NbTeSe (No. 12); r2SCAN+D4; formation energy: -0.77 eV per atom
SiC2N4 (No. 118); DFT (r2SCAN); formation energy: -0.22 eV per atom
WMn4N5 (No. 4); DFT (r2SCAN); formation energy: -0.56 eV per atom
CuNa2P (No. 194); DFT (r2SCAN); formation energy: -0.34 eV per atom
CuMgAs (No. 129); r2SCAN+rVV10; formation energy: -0.43 eV per atom
SmZn2Al2 (I4/mmm); DFT (PBE); formation energy: -0.43 eV per atom
BaBe2B2O6 (No. 15); DFT (r2SCAN); formation energy: -2.88 eV per atom
Na5B2F11 (No. 143); DFT (r2SCAN); formation energy: -3.00 eV per atom
NiO2H (No. 43); DFT (r2SCAN); formation energy: -1.07 eV per atom [experiment: NiO2H (phase not stated): formation enthalpy -391.2 kJ/mol (298 K)]
HgNa2O2 (No. 139); DFT (r2SCAN); formation energy: -1.22 eV per atom
Cs2HgSn (Cmcm); DFT (r2SCAN); formation energy: -0.35 eV per atom
FeZn2OCl5 (No. 25); r2SCAN+U+rVV10; formation energy: -1.36 eV per atom
Fe2Mo4C (No. 227); DFT (r2SCAN); formation energy: 0.03 eV per atom
CrPbO3 (No. 227); DFT (r2SCAN); formation energy: -1.70 eV per atom
Na3VO4·3H2O (R3); r2SCAN+U+rVV10; formation energy: -1.67 eV per atom
Mn3O2F2 (No. 12); DFT (r2SCAN); formation energy: -2.20 eV per atom